Calculated properties

1. wurtzite AlN with Mg and Zr substituting for 25% and 25% of all cations, respectively, and occupying entire [0001] cation columns, single-domain configuration, supercell of Al24Mg12Zr12N48, σij = 0 for all components: r²SCAN (remark: not checked against measurements) elastic constant C11 283 GPa, elastic constant C12 142 GPa, elastic constant C13 115 GPa, elastic constant C33 207 GPa, elastic constant C44 100 GPa